Calculated properties

MgO in Fm-3m, phosphorus at the oxygen position, q = +1, S = 1, approximate D<sub>3d</sub> symmetry by PBEsol on HSE06 geometries (remark: such values missed their lab check; not corrected for spin contamination) → spin-spin contribution to the zero-field splitting D 6705 MHz, absolute value of the rhombic ZFS parameter E (spin-spin part) 0.00 MHz
C in Fd-3m, Cl on C's site, charge -1, spin 1, about C2v symmetry by HSE (remark: such values missed their lab check; not corrected for spin contamination) → spin-spin contribution to the zero-field splitting D 4084 MHz, absolute value of the rhombic ZFS parameter E (spin-spin part) 704 MHz
4H-SiC, arsenic–vacancy complex (As<sub>Si</sub>–Vac<sub>Si</sub>), 4H, charge state -1, S = 1, kk configuration on the Si sublattice, approx. C1 symmetry by PBEsol on HSE06 geometries (remark: such values missed their lab check; not corrected for spin contamination; D's sign means little) → spin-spin contribution to the zero-field splitting D -1736 MHz, absolute value of the rhombic ZFS parameter E (spin-spin part) 535 MHz
alpha-quartz SiO<sub>2</sub> in P3<sub>2</sub>21, boron–nitrogen complex (B<sub>Si</sub>–N<sub>O</sub>), q = 0, S = 1, approximate C1 symmetry by PBEsol on HSE06 geometries (remark: such values missed their lab check; the ground state is unsure; HSE06, which gave the structure, may spread the hole too far; not corrected for spin contamination; values under 150 MHz may be the supercell's) → spin-spin contribution to the zero-field splitting D 39265 MHz, absolute value of the rhombic ZFS parameter E (spin-spin part) 52 MHz
diamond cubic Si in Fd-3m, germanium–vacancy complex (Ge<sub>Si</sub>–Vac<sub>Si</sub>), charge state -1, total spin 3/2, approximate point group C3v by DD-PBE0 on HSE06 geometries (remark: such values missed their lab check; the ground state is unsure; not corrected for spin contamination; values under 150 MHz may be the supercell's) → spin-spin contribution to the zero-field splitting D 88 MHz, absolute value of the rhombic ZFS parameter E (spin-spin part) 0.00 MHz